Calculated properties

Compound; Case; Theory; Remark; Result
clean Cu(111); "S atom (in C2H5S; bonded to C, and to 2 Cu of the surface) of the adsorbed product of the step EtSH → SEt* + H* (EtSH dissociates at a bond to H), coverage 1.14 per nm²"; RPBE ΔSCF on r2SCAN+rVV10 geometries; "its lab check passed, but had no case like this; the product may have lower forms"; binding energy E_b of the sulfur 2p3/2 level with respect to the Fermi energy after calibration to one experimental line 161.73 eV
clean Co(0001); "S atom (in C2H5S; bonded to C, and to 3 Co of the surface) of reacted EtSH (split into C2H5S (on Co) and H (on Co)), coverage 1.19 per nm²"; r2SCAN ΔSCF on r2SCAN+rVV10 geometries; "its lab check passed, but had no case like this; other products may be lower"; binding energy E_b of the sulfur 2p3/2 level with respect to the Fermi energy after calibration to one experimental line 162.17 eV
bare Ru(0001); S atom (bonded to H and C, and to 2 Ru of the surface) of intact adsorbed PhSH, coverage 0.99 per nm²; PBEsol ΔSCF on r2SCAN+rVV10 geometries; "its lab check passed, but had no case like this; at best metastable, as a reacted form is lower"; binding energy E_b of the sulfur 2p3/2 level with respect to the Fermi energy after calibration to one experimental line 164.15 eV
bare, unpassivated (1̄11) surface of the monoclinic polymorph of HfO₂; "S atom (bonded to 2 H, and to Hf of the surface; donating an H bond to O) of intact adsorbed H2S, coverage 0.76 per nm²"; HSE06 ΔSCF on r2SCAN+rVV10 geometries; "its lab check passed, but had no case like this; at best metastable, as a reacted form is lower"; S 2p3/2 core-electron binding energy (CEBE) from the adsorbate-free substrate's vacuum level on a scale anchored to one measured line 168.90 eV
bare RuAl (110) substrate; "S atom (in C2H5S; bonded to C, and to 2 Ru of the surface) of reacted EtSH (split into C2H5S (on Ru) and H (on Ru)), coverage 1.00 per nm²"; RPBE ΔSCF on r2SCAN+rVV10 geometries; "its lab check passed, but had no case like this; other products may be lower"; binding energy E_b of the sulfur 2p3/2 level with respect to the Fermi energy after calibration to one experimental line 162.29 eV
bare AlN (101̄0) substrate; S atom (bonded to H and C, and to Al of the surface) of intact adsorbed EtSH, coverage 1.08 per nm²; r2SCAN ΔSCF on r2SCAN+rVV10 geometries; "its lab check passed, but had no case like this; at best metastable, as a reacted form is lower"; S 2p3/2 core-electron binding energy (CEBE) from the adsorbate-free substrate's vacuum level on a scale anchored to one measured line 169.41 eV
gaseous methanesulfonic acid (MeSO3H); S atom (bonded to 3 O and C), isolated molecule; PBEsol ΔSCF on r2SCAN+rVV10 geometries; -; "S 2p3/2 ionization potential (IP, relative to vacuum, aligned to one experimental line) 174.55 eV; S 2p3/2 core-level shift with respect to S bound to 2 H atoms in gaseous H₂S 4.35 eV"
bare NiSi (010) substrate (Pnma axes, b < a, c); S atom (bonded to H and C, and to Ni of the surface) of intact adsorbed EtSH, coverage 0.89 per nm²; r2SCAN ΔSCF on r2SCAN+rVV10 geometries; "its lab check passed, but had no case like this; the thin slab distorts; the surface is metastable, as it has a lower form; at best metastable, as a reacted form is lower"; binding energy E_b of the sulfur 2p3/2 level with respect to the Fermi energy after calibration to one experimental line 163.74 eV
clean Si(100)-p(2×2) with buckled dimers; "S atom (in OS; bonded to O, and to Si of the surface) of reacted SOCl2 (split into OS (on Si) and 2 × Cl (on Si)), coverage 0.85 per nm²"; r2SCAN ΔSCF on r2SCAN+rVV10 geometries; "its lab check passed, but had no case like this; other products may be lower; less sure, as electrons probably drifted into a level that the hole pulls down"; S 2p3/2 core-electron binding energy (CEBE) from the adsorbate-free substrate's vacuum level on a scale anchored to one measured line 167.73 eV
amorphous Al₂O₃ bearing 7.2 OH groups per square nanometer; "S atom (bonded to O and Al of the surface; accepting an H bond from O) of reacted atomic S (turned into HOS (with OH from the slab, on Al)), coverage 0.90 per nm²"; HSE06 ΔSCF on r2SCAN+rVV10 geometries; "its lab check passed, but had no case like this; one small patch, and a learned potential made the glass; the surface is metastable, as it has a lower form; other products may be lower; less sure, as electrons probably drifted into a level that the hole pulls down"; S 2p3/2 core-electron binding energy (CEBE) from the adsorbate-free substrate's vacuum level on a scale anchored to one measured line 168.46 eV
Mo(110), with half a layer of O in threefold hollows (2×1); S atom (bonded to H and C, and to 2 Mo of the surface) of intact adsorbed EtSH, coverage 0.89 per nm²; RPBE ΔSCF on r2SCAN+rVV10 geometries; "its lab check passed, but had no case like this; at best metastable, as a reacted form is lower"; binding energy E_b of the sulfur 2p3/2 level with respect to the Fermi energy after calibration to one experimental line 163.87 eV
bare Ir(111); S atom (bonded to 3 Ir of the surface) of reacted COS (split into CO (on Ir) and S (on Ir)), coverage 0.98 per nm²; PBEsol ΔSCF on r2SCAN+rVV10 geometries; "its lab check passed, but had no case like this; other products may be lower"; binding energy E_b of the sulfur 2p3/2 level with respect to the Fermi energy after calibration to one experimental line 162.17 eV
zinc-blende ZnS(110), with one H2S for each top Zn, a third of them split into SH and H; "surface S atom (bonded to 3 Zn, and to Hf of the adsorbate; 1.7 Å below the adsorbate-free surface's top heavy atom) beside the adsorbed product of the step S-H* + HfCl4 → S-HfCl3* + HCl, coverage 0.82 per nm²"; HSE06 ΔSCF on r2SCAN+rVV10 geometries; "its lab check passed, but had no case like this; the surface is metastable, as it has a lower form; the product may have lower forms"; "S 2p3/2 core-electron binding energy (CEBE) from the adsorbate-free substrate's vacuum level on a scale anchored to one measured line 166.56 eV; S 2p3/2 binding energy shift relative to the substrate peak 0.19 eV"
Si₀.₅Ge₀.₅(100)-(2×1):H with one H per dimer atom; "S atom (in F4S, which has no bond to the surface; bonded to 4 F) of reacted SF6 (split into F4S (with no bond to the surface) and 2 × F (on Si)), coverage 0.82 per nm²"; r2SCAN ΔSCF on r2SCAN+rVV10 geometries; "its lab check passed, but had no case like this; one random arrangement of the alloy; other products may be lower; less sure, as electrons probably drifted into a level that the hole pulls down; a charge-transfer final state, so the main line may lie higher"; S 2p3/2 core-electron binding energy (CEBE) from the adsorbate-free substrate's vacuum level on a scale anchored to one measured line 173.82 eV
Si4O5N2 on Si(001); "added S atom (bonded to 2 Si at 2.12 Å with an angle of 102°; 4.8 Å into the amorphous Si4O5N2 from the interface) at an N dangling bond (backed by two Si) with S in place of the N (charge 0; 4.8 Å into the amorphous Si4O5N2 from the interface) in a stack"; HSE06 ΔSCF; "atoms' shifts narrowly missed their lab check; one small model of the interface"; S 2p3/2 binding energy relative to the Si valence band maximum, calibrated to one experimental peak 162.26 eV
clean Rh(111); "S atom (in F3S; bonded to 3 F, and to Rh of the surface) of reacted SF6 (split into F3S (on Rh) and 3 × F (on Rh)), coverage 1.01 per nm²"; r2SCAN ΔSCF on r2SCAN+rVV10 geometries; "its lab check passed, but had no case like this; other products may be lower"; binding energy E_b of the sulfur 2p3/2 level with respect to the Fermi energy after calibration to one experimental line 167.62 eV
clean W(110); S atom (bonded to 4 W of the surface) of reacted H2S (split into S (on W) and 2 × H (on W)), coverage 0.88 per nm²; RPBE ΔSCF on r2SCAN+rVV10 geometries; "its lab check passed, but had no case like this; other products may be lower"; binding energy E_b of the sulfur 2p3/2 level with respect to the Fermi energy after calibration to one experimental line 161.94 eV
hydroxylated monoclinic ZrO2(-111), with 4.5 bridging OH per nm²; "S atom (in C6H5S; bonded to C, and to Zr of the surface; accepting an H bond from O) of reacted PhSH (split into C6H5S (on Zr) and H (on O)), coverage 0.75 per nm²"; PBEsol ΔSCF on r2SCAN+rVV10 geometries; "its lab check passed, but had no case like this; other products may be lower"; S 2p3/2 core-electron binding energy (CEBE) from the adsorbate-free substrate's vacuum level on a scale anchored to one measured line 166.23 eV
gaseous thiophene; S atom (bonded to 2 C), isolated molecule; PBEsol ΔSCF on r2SCAN+rVV10 geometries; -; "S 2p3/2 ionization potential (IP, relative to vacuum, aligned to one experimental line) 169.90 eV; S 2p3/2 core-level shift with respect to S bound to 2 H atoms in gaseous H₂S -0.31 eV"